| Compound | Space group | Case | Method | Result |
|---|---|---|---|---|
| Ag8Rh | I4/mmm, tetragonal | - | PBEsol | density of states within about 0.4 eV of the Fermi level 0.446 states/eV per atom; shear modulus (Hill average) 37.72 GPa; Young's modulus (Hill average) 103.3 GPa; elastic constant C11 201.2 GPa; elastic constant C12 79.79 GPa; elastic constant C13 115.8 GPa |
| Al7AuLa2 | P4mm, tetragonal | neutral vacant Au site (Va_Au), 40-atom supercell | HSE06 | density of states within about 0.4 eV of the Fermi level 0.289 states/eV per atom |